Calculated properties

r²SCAN gives MnCo2Ni4 (Cm) an electronic density of states near the Fermi level (within about 0.4 eV) of 0.974 states/eV per atom, an electron spin polarization in an energy window around E_F of -66.74 % and a max. atomic spin moment m_s of 3.470 μB.
r²SCAN+D3(BJ)-ATM predicts that the (3 1 1) surface plane of cubic molybdenum dioxide (MoO2) (Fm-3m) (thickness t = 8.9 Å) has a max. atomic spin moment m_s of 1.426 μB.
r²SCAN predicts that W substituting for Y (WY) in y-yttrium pyrosilicate (substitution level 1/8) (remark: doubtful) has a calculated maximum bandgap in the neighbourhood of the Fermi energy of 2.951 eV.
r²SCAN gives a neutral vacancy on the Sb sublattice (VSb) in rhombohedral YCd2SbO6 (R3) (40-atom host supercell, chemical potentials taken from the elemental phases) an E_f of 14.07 eV.
optPBE-vdW gives Sn substituting for In (SnIn) (site 3 of 3) in trigonal Au5Ag6In3 (P3m1) (16.7% Sn substitution) an electronic density of states near the Fermi level (within about 0.4 eV) of 0.299 states/eV per atom.
r²SCAN gives the (0 0 1) surface plane of monoclinic GdRuO4 (P21/c) (thickness t = 10.8 Å) (remark: not the ground state; doubtful) a valence band maximum below the vacuum level of 4.94 eV.
HSE predicts that a thin film exposing the (10-10) face of Hf3RhCo2Al3 (around 12 Å in thickness, indices relative to the ordered structure's axes, outermost Hf exchanged for Ti) has a vacuum work function of 3.96 eV.
vdW-DF-cx gives tetragonal LaPdGeN (P4/nmm) (remark: doubtful: it includes the strain energy of another functional's geometry) a formation energy from the elements of -1.05 eV per atom.
HSE gives Zn substituting for Al (ZnAl) (10-fold site) in monoclinic LaFe4Al8 (C2/m) (substitution level 1/16) an electronic density of states near the Fermi level (within about 0.4 eV) of 0.286 states/eV per atom, an electron spin polarization in an energy window around E_F of -18.31 %, a net spin magnetization integrated over the cell of 20.64 μB and a max. atomic spin moment m_s of 2.865 μB.
r²SCAN+rVV10 gives the (1 0 0) surface plane of orthorhombic CoCrAs2 (Pmn21) (thickness t = 3.5 Å) a calculated bandgap energy of 0.00 eV.
r²SCAN+D3(BJ) gives Li substituting for Al (LiAl) (site 2 of 3) in hexagonal MoAl5 (P6322) (2.5% Li substitution) an electronic density of states near the Fermi level (within about 0.4 eV) of 0.204 states/eV per atom.
HSE predicts that a thin film exposing the (11-20) face of Ba2AgSi (thickness ≈ 9 Å, indices referred to the ordered cell) has a vacuum work function of 2.44 eV.
HSE12s gives the (0 1 0) surface plane of monoclinic FeIr5 (Cm) (thickness t = 5.4 Å) (remark: doubtful: it includes the strain energy of another functional's geometry) a surface energy of 3.02 J/m².
HSE predicts that a neutral vacancy on the O sublattice (VO) in monoclinic Ag2PdO2 (C2/m) (35-atom host supercell, chemical potentials taken from the elemental phases) (remark: doubtful: it includes the strain energy of another functional's geometry) has an E_f of 1.42 eV.
r²SCAN predicts that Pt substituting for Co (PtCo) in monoclinic Ta2CoSi2 (C2/m) (substitution level 1/6) has a ΔE_sub of 0.17 eV.
revTPSS predicts that a neutral vacancy on the O sublattice (VO) (site 6 of 6) in monoclinic Sr2H3B5O11 (C2) (42-atom host supercell, chemical potentials taken from the elemental phases) (remark: doubtful: it includes the strain energy of another functional's geometry) has an E_f of 5.93 eV.